DFT results

Crystal, Symmetry, Functional, Remark, Result
Hf4GaSi, I422, optB86b-vdW, doubtful: it includes the strain energy of another functional's geometry, formation enthalpy -0.58 eV/atom
TaC (tantalum carbide), Cmcm, DFT-r2SCAN, without LO-TO splitting, highest optical phonon frequency at Γ 604 cm⁻¹